Crystal, Symmetry, Case, Theory, Result
Nb4GaSb2, I4/mcm, "(101) surface, 6.7 Å film", r2SCAN, average distance from each atom to its closest neighbor 2.677 angstrom; separation of the film's two opposite outermost atomic planes 5.622 angstrom; shortest nearest-neighbor distance 2.605 angstrom
Ni2AuCu, P4mm, "(110) surface, 5.7 Å film", PBEsol, average distance from each atom to its closest neighbor 2.418 angstrom; separation of the film's two opposite outermost atomic planes 4.121 angstrom; shortest nearest-neighbor distance 2.301 angstrom
CaIrP, -, "thin (100)-oriented layer, about 8 Å thick (on the ordered crystal's own axes), with La for the outermost Ca", PBEsol, average distance from each atom to its closest neighbor 2.477 angstrom; vertical distance between the top and bottom atoms 7.064 angstrom; distance from a substituted site to the nearest host atom in the film 2.785 angstrom
Y3Ir, Pnma, "(010) surface, 4.6 Å film", r2SCAN, average distance from each atom to its closest neighbor 2.728 angstrom; separation of the film's two opposite outermost atomic planes 3.463 angstrom; shortest nearest-neighbor distance 2.706 angstrom
TaMoSi, -, "thin (010)-oriented layer, about 12 Å thick ({100} on the underlying tetragonal axes), with Nb for the outermost Ta", PBEsol, average distance from each atom to its closest neighbor 2.519 angstrom; vertical distance between the top and bottom atoms 10.52 angstrom; distance from a substituted site to the nearest host atom in the film 2.503 angstrom
Sr2CaAu, Pnma, "(100) surface, 11.9 Å film", r2SCAN, average distance from each atom to its closest neighbor 3.059 angstrom; separation of the film's two opposite outermost atomic planes 10.86 angstrom; shortest nearest-neighbor distance 2.843 angstrom
MoRu2Ni, Imm2, "(100) surface, 8.1 Å film", r2SCAN, average distance from each atom to its closest neighbor 2.526 angstrom; separation of the film's two opposite outermost atomic planes 6.637 angstrom; shortest nearest-neighbor distance 2.430 angstrom
FeCo4Ni7, P-1, "(001) surface, 18.0 Å film", r2SCAN, average distance from each atom to its closest neighbor 2.425 angstrom; separation of the film's two opposite outermost atomic planes 16.09 angstrom; shortest nearest-neighbor distance 2.384 angstrom
MgTe, Pmmn, "(010) surface, 7.0 Å film", HSE06, average distance from each atom to its closest neighbor 2.753 angstrom; separation of the film's two opposite outermost atomic planes 4.695 angstrom; shortest nearest-neighbor distance 2.730 angstrom
Hf2Sb, I4/mmm, "(001) surface, 18.9 Å film", r2SCAN, average distance from each atom to its closest neighbor 3.011 angstrom; separation of the film's two opposite outermost atomic planes 17.21 angstrom; shortest nearest-neighbor distance 2.979 angstrom
Y3GeTe2, P-3m1, "(10-10) surface, 11.0 Å film", r2SCAN, average distance from each atom to its closest neighbor 2.905 angstrom; separation of the film's two opposite outermost atomic planes 10.05 angstrom; shortest nearest-neighbor distance 2.749 angstrom
ZrB12, Fm-3m, "(001) surface, 11.0 Å film", r2SCAN, average distance from each atom to its closest neighbor 1.747 angstrom; separation of the film's two opposite outermost atomic planes 9.727 angstrom; shortest nearest-neighbor distance 1.640 angstrom